{"compound": "bismuth monobromide", "space_group": "No. 12", "method": "r2SCAN+rVV10", "hole effective mass in the heaviest direction [mₑ]": 1.00, "separation ΔE between the top valence band and the next lower band at the hole band edge [eV]": 0.25, "smallest vertical gap to the next band up among states near the conduction band edge [eV]": 0.24, "smallest energy separation to the next band among states near the valence band maximum [eV]": 0.16, "larger of the average electron and hole effective masses [mₑ]": 0.59}